1. the reaction SiF3CH3* → CH3* + SiF3* on Ir(111): RPBE//rev-vdW-DF2 (remark: not checked against measurements) reaction energy (each species adsorbed separately) -0.34 eV
2. Mo3Si (Pm-3n): DFT (r2SCAN) bulk density of states at the Fermi level 0.440 states/(eV atom)
3. adsorbed TiF4 on bare Cu(111), adsorbed as the whole molecule, 1.14 per square nanometre: r2SCAN+rVV10 net Bader charge on the adsorbate -0.11 e, work function change on adsorption -0.03 eV
4. a-Ta2O5 with a surface OH coverage of 4.7 per nm², MoO2Cl2 adsorbed on a full inhibitor layer of ethanol (bound by EtOH + OH* → C2H5O* + H2O; 4.7 per nm²), less one molecule per cell,, surface cell area 1.27 nm²: transition-state theory on ωB97M-V//r2SCAN+rVV10 (remark: not checked against measurements; one patch of a glass that a learned potential made; the slab has a lower form; with estimated vibrations) Arrhenius activation energy of molecular desorption (400 °C) 1.14 eV, log10 of the rate constant of molecular desorption in s⁻¹ (250 °C) 7.8, log10 of the rate constant of molecular desorption in s⁻¹ (400 °C) 10.3, log10 of the rate constant of molecular desorption in s⁻¹ (550 °C) 11.8